Simulation summary

Crystal & Space group & System & Theory & Computed VBM–CBM gap [eV] \\
\hline
C$_{8}$H$_{2}$F$_{4}$Se$_{4}$ & C2/m & at 4.5 GPa & r²SCAN+D4 & 1.39 \\
C6H6BIO2 & P-1 & at 1 GPa & HSE06+D3 & 4.27 \\
VMo$_{2}$Si$_{2}$ & P4/mbm & -1.2% biaxial strain in the (001) plane & GGA-PBEsol & 0.00 \\
SbNO2Cl6 & Cmmm & - & r²SCAN50 & 5.18 \\
HfY$_{2}$N$_{2}$S$_{2}$ & I4/mmm & - & r²SCAN & 1.05 \\
C8H18N2Te4 & C2/m & -1.5% biaxial strain in the (100) plane & HSE06+D3(BJ) & 1.31 \\
2H-tantalum disulphide & - & -0.5% biaxial strain in the (0001) plane & HSE06+D3(BJ) & 0.00 \\
RuLa$_{3}$Mg & Pm-3m & +0.5% biaxial strain in the (001) plane & HSE & 0.00 \\